Simulation summary

4H-SiC, P-for-C substitution neighboring a P-for-Si substitution (P_C–P_Si), 4H polytype, charge +1, spin 1/2, on the hexagonal site of C and the quasi-cubic site of Si, about Cs symmetry, nucleus: C with 1 P at 1.80 Å and 3 Si at 1.90 to 1.91 Å, 1.8 Å from the atom with the most spin by PBEsol on HSE06 geometries (remark: this charge is never the stable one) -> carbon-13 contact hyperfine coupling 62.0 MHz, dipolar ¹³C hyperfine coupling constant T (A∥ = a_iso + 2T) 1.08 MHz, spin density integrated over the atom's Voronoi cell 0.033 electrons
cubic C (Fd-3m), Mg–vacancy pair (Mg_C–V_C), charge -1, spin 3/2, about C2h symmetry, nucleus: C with 4 C at 1.53 to 1.55 Å, 2.41 Å from the atom with the most spin, mean of 4 alike, the lower in isotropic coupling's size of 2 such by r²SCAN on HSE06 geometries (remark: the ground state is unsure; in a test radical the isotropic part was over 25% off the all-electron value) -> carbon-13 contact hyperfine coupling 7.31 MHz, dipolar ¹³C hyperfine coupling constant T (A∥ = a_iso + 2T) 1.29 MHz